We ran LAK on r2SCAN geometries on an O vacancy (charge +1; the missing O was bonded to 2 In, 1 Ga and 1 Zn; nearest metals Ga at 1.6 Å, In at 2.2 Å, In at 2.3 Å, Zn at 2.6 Å and Ga at 3.2 Å) in amorphous In-Ga-Zn oxide (In:Ga:Zn = 3:1:1) (remark: not checked against measurements; a learned potential made the glass; the structure isn't a minimum in HSE06; it may ionize in a larger cell; this form is never the stable one in HSE06) and found that its standard deviation of the whole ESR pattern from In, Ga and H hyperfine splittings is 96.9 mT, its standard deviation of the whole ESR pattern from In, Ga and H hyperfine splittings (without the nucleus that adds most) is 23.7 mT and its participation ratio of the spin (as a share of a cell of about 170 atoms) is 0.039. We ran DD-PBE0 on HSE06 geometries on a N(i) center in monoclinic hafnium dioxide (charge +2, spin 1/2, about C1 symmetry, nucleus: Hf with 7 O at 2.02 to 2.24 Å and 1 N at 2.59 Å, 2.59 Å from the atom with the most spin) (remark: the isotropic part lacks core polarization) and found that its isotropic ¹⁷⁷Hf hyperfine coupling a is 11.8 MHz and its axial ¹⁷⁷Hf hyperfine coupling b (A∥ = a + 2b) is 0.85 MHz. We ran r²SCAN on an O atom (bonded to 2 In and 2 Zn at 1.91 to 2.15 Å) in reduced-density amorphous InGaZnO4 (ρ = 4.75 g cm⁻³) (defect-free, quenched sample 1) (remark: such values missed their lab check; a learned potential made the glass) and found that its quadrupole coupling C_Q of ¹⁷O is 1.18 MHz and its field-gradient asymmetry η is 0.67. When the reaction MoO2Cl2 → MoOCl2* + O* at a full inhibitor layer of methanethiol (bound by MeSH → CH3S* + ½ H2; 7.8 per nm²), less one molecule per cell, on bare Mo(110) surface (1.54 nm² cell) is calculated with r2SCAN+rVV10 (remark: not checked against measurements; a higher saddle may lie on the way; the inhibitors move aside, over an unknown barrier), the transition-state energy (relative to the separated reactants) is -2.74 eV and the shift of the transition-state energy by the inhibitor (inhibited less uninhibited surface, each at its best site) is 2.42 eV. We ran LC-ωPBE-D3(BJ)/SMD//B3LYP-D4 on Ge–Si bond oxidation by peracetic acid in water (Ge(SiH3)2(OH)–SiH3 cluster model of SiGe) (3 further explicit waters, etchant at 1 mol/L, multistep oxidation) (remark: this method missed its lab check; the vibrations don't confirm a saddle; ωB97M-V's barriers for Ge and SiGe are far above those from measured etch rates) and found that its Gibbs energy barrier at 25 °C (largest rise from the reactants or any minimum reached first) is 88.9 kJ/mol and its log10 of the Eyring rate per bond in s⁻¹ (25 °C, 1 mol/L of etchant) is -2.8. When an O atom (bonded to 1 In and 2 Zn; 3.44 Å from the defect) at interstitial H (charge -1; as H on metal; nearest metals Ga at 1.8 Å, In at 1.8 Å, Zn at 2.5 Å, In at 2.8 Å and Ga at 2.8 Å) in a-In–Ga–Zn–O with cation ratio In:Ga:Zn = 4:2:3 is calculated with r²SCAN (remark: such values missed their lab check; a learned potential made the glass; usually not the lowest form at this charge), the quadrupole coupling C_Q of ¹⁷O is 4.54 MHz and the field-gradient asymmetry η is 0.34. We ran HSE on an O vacancy near the interface of amorphous Al2O3 on β-Ga2O3(-201) (1.0 Å into the amorphous Al2O3 from interface 2, at a site bonded to 3 Al) (remark: one site in one model) and found that its net spin moment (charge state 0) is 0.00 μB and its shortest distance across the vacancy, Al-Al (charge state 0) is 2.65 Å. When the reaction 1/2 H2(g) → H(surface) on initially bare AlN(10-10), after adsorbing 6.5 H per nm² (0.93 nm² cell) is calculated with rev-vdW-DF2//r2SCAN+rVV10 (remark: not checked against measurements), the mean reaction energy (from zero up to this coverage) is -0.81 eV and the mean reaction energy (from 4.3 per nm² up to this coverage) is -0.69 eV.